Simulation summary

- rhombohedral NbLu2KO6 (R3): DFT (PBEsol) ε(0) 15.0
- HfSSe (P63mc): HSE06+D3(BJ) (remark: without LO-TO splitting) highest-frequency Γ mode without LO–TO splitting 329 cm-1
- hexagonal PtBaTe (P-6m2): DFT (PBEsol) volume per atom 28.1 Å³/atom
- orthorhombic AuPtRhMn (Pmmm): DFT (PBEsol) near-Fermi-level density of states (DOS, window half-width ≈ 0.4 eV) 0.957 states/eV per atom, Voigt–Reuss–Hill shear modulus 85.56 GPa, modulus of elasticity (Hill average) 226.4 GPa, highest Γ-point phonon frequency of the simulation cell 220.0 cm-1, largest atomic spin magnetic moment 3.713 μB, VRH Poisson's ratio 0.323
- orthorhombic TaLaO4: HSE06 hybrid DFT calculated Eg 5.05 eV
- monoclinic ordered In0.5Ga0.5SeI (Cm): HSE06+D3(BJ) me* 0.31 m₀
- tetragonal ordered Mg0.5Zn0.5O (I4_1/amd): DFT (PBEsol) me* 0.27 m₀
- rhombohedral ordered Ga0.2Al0.8As0.6Sb0.4 (R3m): HSE06 hybrid DFT calculated lowest direct bandgap 1.218 eV